## Sn$_2$SSe [#38], 2D form, 4-layer
DFT-LDA results
energy of cleavage: 0.6 J m-2

## Ca$_2$NH [#164], O at the N position, 1 out of 9
GGA-PBE results
lattice parameter a: 3.503 Å
c-axis length: 6.112 Å
mean distance between the dopant and its 6 nearest neighbours: 2.425 Å
volume change per atom: -1.064 %

## GaAlNP(010) slab [#8], film thickness 3.5 Å
GGA-PBEsol results
E$_{surf}$: 0.7 J m-2

## WSSe [#164], 2D form, 2-layer
vdW-DF-cx results
valence band maximum below the vacuum level: 5.7 eV